At the PBE level, cubic Mo6SiAs [Pm-3, no. 200] shows an electronic DOS in a window of about ±0.2 eV centered on the Fermi energy of 0.512 states/eV per atom. At the MACE-MPA-0 (machine-learned potential) level, Ga3AsSb2 [I-4m2] shows a V/N of 28 Å3/atom. At the PBE level, Nb6Co16Si7 G phase shows a V/N of 12 Å3/atom. According to r²SCAN, GaSc2Al3N6 [Amm2] has a mh* (harmonic average over directions) of 0.474 mₑ. According to PBEsol, monoclinic ordered Ti0.75Zr0.25Si2 [Cm, no. 8] has a V/N of 15 Å3/atom. According to PBE+D3(BJ), trigonal In4TeSe2S [P3m1, no. 156] has a V/N of 30 Å3/atom. According to rSCAN, an ultrathin sheet of HfZrSn2Se8 (+3% biaxial strain in its plane) (remark: doubtful) has a WF of 6.3 eV. At the HSE06@PBE level, tetragonal NaLi2F3 [I4/mmm, no. 139] (-2% uniaxial strain along [001]) shows a theoretical direct band gap of 9.531 eV. According to PBEsol+D3(BJ), trigonal Zn2PI [P3m1, no. 156] has an E_form of -0.3 eV/atom. At the PBE+D3(BJ) level, orthorhombic SiPCl [Ima2, no. 46] shows a mass per unit volume of 2.109 g cm⁻³, a mean nearest-neighbor separation of 2.200 Å, an a-axis lattice constant of 5.613 Å, a unit-cell parameter b of 4.955 Å, a length of lattice vector c of 10.70 Å and an average distance from the Cl site to its 2 nearest neighbors of 2.315 Å. According to r²SCAN, CaCl2-type PtO2 (+2.4% biaxial strain in the (001) plane, other dimensions held) (remark: without LO-TO splitting) has a highest Γ-point phonon frequency of 658 cm⁻¹. In the lab, unstrained PtO2 (α, P-3m1) shows a highest zone-centre phonon of 560 cm⁻¹ (Eg, highest of Raman-active modes only, Raman scattering). At the PBE+rVV10L level, rhombohedral Ta3WC4 [R-3m, no. 166] shows a theoretical band gap of 0.0 eV. According to PBE+D3(BJ), trigonal TlIn2P3 [P3m1, no. 156] (+3% uniaxial strain along [1-100]) has an E_strain of 5.542 meV atom⁻¹ and a uniaxial tensile stress (negative in compression) of 2.302 GPa. According to HSE06@PBE, orthorhombic HgPNI2 [Amm2, no. 38] has a theoretical direct band gap of 2.103 eV. According to PBEsol, CaCu5-type YCo5 (+2.25% biaxial strain in the (0001) plane, other dimensions held) has a magnetic moment of 1.2 μB/atom. In experiments on unstrained YCo5 (P6/mmm), the saturation moment per atom is 1.35 μB. At the PBE level, tetragonal Fe4Co3Ni [I4/mmm, no. 139] (+2.4% biaxial strain in the (100) plane, other dimensions held) shows an electronic DOS in a window of about ±0.2 eV centered on the Fermi energy of 1.051 states/eV per atom, a degree of spin polarisation around EF of -69.78 %, a max. atomic spin moment ms of 2.860 μ_B, an E_strain of 16.93 meV atom⁻¹ and an average in-plane normal stress (+ tensile, − compressive) of 9.196 GPa. At the revTPSS level, an ultrathin sheet of GaTe (+2.4% biaxial strain in its plane) shows a mh* (harmonic average over directions) of 1.283 mₑ, an E_strain of 8.220 meV atom⁻¹ and a mean normal membrane stress (tension positive) of 1.527 N/m. At the PBE level, rhombohedral LiInO2 [R-3m, no. 166] shows an E_form of -1.7 eV/atom. At the rev-vdW-DF2 level, monoclinic WSTe [Pm, no. 6] (+2% biaxial strain in the (001) plane, other dimensions held) shows an E_strain of 10.63 meV atom⁻¹ and an average in-plane normal stress (+ tensile, − compressive) of 3.844 GPa. At the PBE level, tetragonal In3PSb2 [I4/mmm, no. 139] (at 2 GPa) shows a theoretical band gap of 0.0 eV. At the PBEsol level, monoclinic La5Si5I3 [C2/m, no. 12] (-1% biaxial strain in the (001) plane) shows an electronic DOS in a window of about ±0.4 eV centered on the Fermi energy of 0.381 states/eV per atom, an E_strain of 1.365 meV atom⁻¹ and an average in-plane normal stress (+ tensile, − compressive) of -0.801 GPa. At the PBE level, MgMnSn2H6 [Amm2] (remark: doubtful) shows a max. atomic spin moment ms of 2.581 μ_B. According to r²SCAN, trigonal Nb4BPTe2 [P-3m1, no. 164] has an electronic DOS in a window of about ±0.2 eV centered on the Fermi energy of 0.551 states/eV per atom. At the PET-MAD-S 1.6+D3(BJ) (machine-learned potential) level, rhombohedral CdSnO3 [R32, no. 155] (+2.25% uniaxial strain along [1-100], other dimensions held) shows an E_strain of 5.056 meV atom⁻¹ and a uniaxial tensile stress (negative in compression) of 5.514 GPa. At the SevenNet-l3i5 (machine-learned potential) level, Ga5P4As [R3m] (+1.6% uniaxial strain along [1-100], other dimensions held) shows an E_strain of 2.121 meV atom⁻¹ and a uniaxial tensile stress (negative in compression) of 1.970 GPa. According to PBE, SiO2 [Imma] (-0.8% biaxial strain in the (100) plane) (remark: doubtful) has a mh* (harmonic average over directions) of 1.911 mₑ. At the WC level, monoclinic FeCoNi [P2/m, no. 10] (-0.8% uniaxial strain along [001]) shows an electronic DOS in a window of about ±0.2 eV centered on the Fermi energy of 0.831 states/eV per atom, a degree of spin polarisation around EF of -59.82 % and a max. atomic spin moment ms of 2.640 μ_B. At the rev-vdW-DF2 level, rhombohedral GeTiCSn [R3m, no. 160] shows an E_form of 0.2 eV/atom. At the rVV10 level, a sheet of VSe2 shows a WF of 5.2 eV. According to RPBE, tetragonal LaBiAl2O6 [P42/mcm, no. 132] (remark: doubtful: it includes the strain energy of another functional's geometry) has an E_form of -2.5 eV/atom. According to HSE06, cubic BaTiO3 [Pm-3m] (-0.8% biaxial strain in the (001) plane) has a theoretical direct band gap of 3.171 eV. In the lab, unstrained BaTiO3 (Pm-3m) shows a band gap of 3.41 eV (thermal gap from high-temperature equilibrium conductivity (above 600 C), conductivity minimum vs PO2). According to PBEsol, trigonal Ca2Mg4SbBi3 [P3m1, no. 156] has an E_form of -0.6 eV/atom.